Calculated properties

crystal & symmetry & case & theory & remark & surface energy γ [J m-2] \\
\hline
(100)-oriented GeSY surface & P4/nmm, no. 129 & thickness t = 11.2 Å & HISS+SOC & doubtful: it includes the strain energy of another functional's geometry & 1.2 \\
(100)-oriented BiTi2 surface & I4/mmm, no. 139 & thickness t = 4.1 Å & BEEF-vdW & doubtful: it includes the strain energy of another functional's geometry & 1.2 \\
(110)-oriented BPd2 surface & Pnnm, no. 58 & thickness t = 6.9 Å & HSE06 & doubtful: it includes the strain energy of another functional's geometry & 1.4 \\
CoAg2Al2 & R3m & (11-20) surface, 4.2 Å film & EAM (force field) & - & 1.3 \\
(10-10)-oriented Pb2S3Se3Sn4 surface & P-3m1, no. 164 & thickness t = 7.2 Å & LDA & doubtful: it includes the strain energy of another functional's geometry & 0.6 \\
(100)-oriented CuNiO2 surface & C2/m, no. 12 & thickness t = 9.7 Å & r2SCAN+rVV10 & doubtful & 1.0 \\
Co2Ni3 & I4/mmm & (110) surface, 6.9 Å film & WC & doubtful: it includes the strain energy of another functional's geometry & 3.1 \\
(010)-oriented Ba2LaO3 surface & Immm, no. 71 & thickness t = 10.6 Å & PBEsol & - & 0.4 \\
(100)-oriented GeK2MgS4 surface & C2, no. 5 & thickness t = 10.6 Å & HSE06 & - & 0.3 \\
(11-20)-oriented Ag2Ca4GaIn surface & R-3m, no. 166 & thickness t = 10.4 Å & PBEsol & - & 0.7 \\
(11-20)-oriented BaRh2Zn surface & R-3m, no. 166 & thickness t = 11.1 Å & HISS+SOC & doubtful: it includes the strain energy of another functional's geometry & 1.0 \\
(100)-oriented AlCoGe surface & P4/nmm, no. 129 & thickness t = 11.7 Å & SOGGA & doubtful: it includes the strain energy of another functional's geometry & 1.7 \\
(010)-oriented Cl4CsCu2Tl surface & I222, no. 23 & thickness t = 7.9 Å & vdW-DF2 & doubtful: it includes the strain energy of another functional's geometry & 0.2 \\
(100)-oriented Ca2Pd6Sb surface & C2/m, no. 12 & thickness t = 9.5 Å & HSE06 & doubtful: it includes the strain energy of another functional's geometry & 1.0 \\
(010)-oriented Cu7Ni3 surface & C2/m, no. 12 & thickness t = 3.5 Å & LDA & doubtful: it includes the strain energy of another functional's geometry & 2.3 \\
(001)-oriented AsGaNa surface & C2/m, no. 12 & thickness t = 21.3 Å & PET-OMAD-S (machine-learned potential) & - & 0.2 \\
Zr2Ag3 & I4/mmm & (110) surface, 4.7 Å film & HSE06 & doubtful: it includes the strain energy of another functional's geometry & 1.4 \\
(010)-oriented As2Mo surface & C2/m, no. 12 & thickness t = 6.6 Å & LDA & doubtful: it includes the strain energy of another functional's geometry & 1.8 \\
(11-20)-oriented C4NbSi2W surface & P3m1, no. 156 & thickness t = 7.8 Å & PET-OMat-S (machine-learned potential) & - & 1.8 \\
(110)-oriented HfMoO4 surface & I41/amd, no. 141 & thickness t = 3.5 Å & HISS & doubtful: it includes the strain energy of another functional's geometry & 1.3 \\
(11-20)-oriented Au2CTi2 surface & R-3m, no. 166 & thickness t = 10.6 Å & HISS & doubtful: it includes the strain energy of another functional's geometry & 2.0 \\
(001)-oriented Al2CoHf surface & Cmcm, no. 63 & thickness t = 16.5 Å & HSE06 & doubtful: it includes the strain energy of another functional's geometry & 2.2 \\
α-cristobalite BeF2 & P41212 & (001) surface, 6.6 Å film & WC & doubtful: it includes the strain energy of another functional's geometry & 1.0 \\
Ba2CuZn & P63/mmc & (10-10) surface, 7.7 Å film & PBEsol & - & 0.6 \\
RhCo3Pt & R3m & (11-20) surface, 3.9 Å film & MACE-MPA-0 (machine-learned potential) & - & 2.2 \\
(100)-oriented Cu4Zn5 surface & I4/mmm, no. 139 & thickness t = 7.9 Å & SevenNet-l3i5 (machine-learned potential) & - & 1.5 \\
(110)-oriented HfSi4Ti surface & Pmma, no. 51 & thickness t = 7.6 Å & r2SCAN & - & 1.7 \\
Sc5IrNi4 & P4/mmm & (110) surface, 6.6 Å film & vdW-DF2 & doubtful: it includes the strain energy of another functional's geometry & 1.2 \\
(110)-oriented CuTi3 surface & P4/mmm, no. 123 & thickness t = 8.1 Å & r2SCAN+rVV10 & - & 2.2 \\
(110)-oriented Ca2GaSr surface & P4/mmm, no. 123 & thickness t = 7.9 Å & PBEsol & - & 0.5 \\
ZrPt8 & I4/mmm & (100) surface, 8.4 Å film & PBEsol & - & 2.4 \\
(110)-oriented Al4Co3Cu surface & P2/m, no. 10 & thickness t = 11.5 Å & AM05 & doubtful: it includes the strain energy of another functional's geometry & 2.2 \\